Simulation summary

Formula  Symmetry  Case  Functional  Remark  Result
Sn₃Zr₂Se₁₀  C2/m  freestanding sheet, layer count 2  LDA (VWN)  -  calculated smallest direct gap 0.732 eV
Zr₅HfN₆  P-6m2  scandium-on-zirconium substitution (Sc_Zr) (site 1 of 3), substitution level 1/20  HSE06  doubtful  substitution energy -0.08 eV
Ga₂In₄PAs₅  C2  -  HSE06  -  calculated widest gap near the Fermi level 0.701 eV; calculated gap between filled and empty levels 0.701 eV
PbSn₃Ir₄  Imm2  -  r²SCAN  -  mean distance from Pb to its 6 nearest neighbours 2.772 Å
Re₂STe₃  P-1  freestanding sheet, layer count 2  HSE06+D3  -  mean distance to the nearest neighbour 2.492 Å; height between the outermost atoms 10.38 Å; mean spacing of the layers 6.729 Å
MoSSe  Pmma  freestanding sheet, thickness 1 layer  LDA  -  electron affinity 4.34 eV
Sc₂AsSb  P6₃/mmc  tin-on-antimony substitution (Sn_Sb), substitution level 1/8  LDA  -  density of states within about 0.4 eV of the Fermi level 0.333 states/eV per atom
Cd₄MgS₃Te₂(100) surface  I-4m2  thickness t = 8.6 Å  WC  -  calculated band gap 1.28 eV